DFT results

At the BEEF-vdW level, Sn3O5 (space group P21/c) (compare: mixture) (remark: relaxed again to a volume 9% larger than its try's) shows a DFT formation energy E_form (BEEF-vdW) of -1.558 eV atom⁻¹, a BEEF-vdW ensemble spread in E_form of 0.176 eV atom⁻¹, an ensemble spread of the energy of decomposition into competing phases of 17 meV/atom and an ensemble probability of stability against decomposition into its competing phases of 95 %.
At the r2SCAN meta-GGA level, Zr2AuIn2 (space group I4/mmm) shows a magnetic moment per atom of 0.00 μB per atom.
According to r2SCAN+rVV10, YBiSnO6 (space group P321) has an E_form of -2.13 eV atom⁻¹.
At the HSE06 hybrid DFT level, Hf9Zr5Ge2O32 (space group P1) shows a calculated smallest direct band-gap energy Eg,dir of 5.70 eV, a bandgap calculated with spin–orbit coupling (SOC) of 5.68 eV, a density of 8.55 g/cm3 and a ΔE vs. competing phases of 28 meV/atom.
At the r2SCAN meta-GGA level, In3WN5 (space group P21) shows a density of 6.71 g/cm3, a ΔE vs. competing phases of 95 meV/atom and an E_coh of 4.47 eV atom⁻¹.
At the r2SCAN+U level, Ni7Fe22O40 (space group C2) shows an E_form of -1.61 eV atom⁻¹.
According to r2SCAN+U, RbLiFe2O4 (space group P2_1) has a cell volume per atom of 14.3 Å³/atom.
According to r2SCAN meta-GGA, ZrCoPd2 (space group P42/mmc) has a cell volume per atom of 15.6 Å³/atom.
At the r2SCAN meta-GGA level, the (110) surface of Fe5BeB2 (space group I4/mcm) shows a surface energy σ of 2.86 J/m^2.
At the r2SCAN meta-GGA level, the (102) surface of NaGaS2 (space group I-42d) shows a surface energy σ of 0.54 J/m^2.
At the G0W0 from r2SCAN, before the exciton level, Zn7Be5Si6O24 (space group P1) shows a calculated G0W0 band gap without excitonic effects of 6.98 eV.
According to r2SCAN+rVV10, Sc2SeS2 (space group Fddd) has an E_form of -2.13 eV atom⁻¹.